bare, unpassivated amorphous HfO2, surface Hf atom (bonded to 5 O, and to O of the adsorbate; 1.9 Å below the adsorbate-free surface's top heavy atom) beside reacted MeOH (split into CH3O (on Hf) and H (on O)), 0.84 nm⁻² coverage; r²SCAN+rVV10 (remark: one small patch, and a learned potential made the glass; other products may be lower); smallest bonded Hf–O distance 2.00 Å; Hf-O bond length (max) 2.29 Å; Hf(surface)-O(adsorbate) bond distance 1.93 Å